Calculated properties

1. Al1 In4 Mg5 (P4/mmm, tetragonal), (110) surface plane, 4.5 Å thick film: MS-PBEl calculated band gap 0.00 eV
2. S7 Se1 V2 W2 (Cm, monoclinic), Vac_W (q = 0) center (next to 5 S and 1 Se), 24-atom supercell, referenced to the pure elements: BEEF-vdW (remark: doubtful: it includes the strain energy of another functional's geometry) defect formation enthalpy ΔH_f 5.24 eV
3. Ag2GeSTe2 (Cmc21), (100) surface, 19.5 Å film: DFT (LDA) CBM depth below vacuum 4.82 eV
4. Pd3 Pt5 (P4/mmm, tetragonal), V_Pt (q = 0) center (site 2 of 3), periodic cell with 32 atoms: DFT (r2SCAN) average displacement of first-nearest-neighbor atoms away from the defect site -0.049 Å, largest host-atom relaxation distance 0.083 Å
5. Rh2 Ti1, film with its surfaces parallel to the (010) planes, around 12 angstroms thick, outermost titanium swapped out for hafnium: HSE03 electronic DOS in a window of about ±0.2 eV centered on the Fermi energy 0.584 states/eV per atom
6. Co5 Mn6 Ni1 (Immm, orthorhombic), (001) surface plane, 6.0 Å thick film: r2SCAN+rVV10 total magnetic moment per atom 2.69 μ_B/atom
7. Hf1 N6 Sc5 (C2/m, monoclinic), (010) surface plane, 4.7 Å thick film: DFT (PBEsol) electronic DOS in a window of about ±0.2 eV centered on the Fermi energy 0.241 states/eV per atom
8. As1 Ga3 In1 N3 (Cm, monoclinic): DFT (r2SCAN) separation of the closest pair of atoms 1.978 Å
9. Au1 La2 Sb4 (P4̄m2, tetragonal), Sn_Sb center (site 2 of 3), x_Sn = 6.25%: vdW-DF-C09 electronic DOS in a window of about ±0.4 eV centered on the Fermi energy 0.460 states/eV per atom
10. Br2 Li4 N1 Na1 (R3̄m, rhombohedral), V_Li (q = 0) center (6-fold site), periodic cell with 32 atoms: DFT (r2SCAN) average displacement of first-nearest-neighbor atoms away from the defect site -0.257 Å, largest host-atom relaxation distance 0.629 Å
11. As2 Ga5 In1 P4 (C222, orthorhombic), Si_Ga center (site 1 of 3), site fraction 1/10: r2SCAN+D3(BJ) (remark: doubtful) energy of substitution 1.63 eV
12. Au2 Ca1 Mg1 (P4/mmm, tetragonal): HSEsol electronic DOS in a window of about ±0.4 eV centered on the Fermi energy 0.343 states/eV per atom
13. As1 Ca2 Cu2 Sb1 (P6̄m2, hexagonal), V_Cu (q = 0) center (next to 3 As), 24-atom supercell, referenced to the pure elements: hybrid DFT (HSE06) (remark: doubtful: it includes the strain energy of another functional's geometry) defect formation enthalpy ΔH_f 0.37 eV
14. Mg2ScAu4Al (R-3m), neutral Au-on-Al antisite, 32-atom cell: DFT (PBEsol) electronic DOS in a window of about ±0.4 eV centered on the Fermi energy 0.402 states/eV per atom
15. Pd6 Sc1 Sn2 (P6̄2m, hexagonal), (101̄0) surface plane, 12.9 Å thick film: SCAN+rVV10 calculated band gap 0.00 eV
16. Mg5In (C2/m), Ca substituting for Mg (site 3 of 3), 1 in 45: mBEEF (remark: doubtful: it includes the strain energy of another functional's geometry) energy of substitution 0.05 eV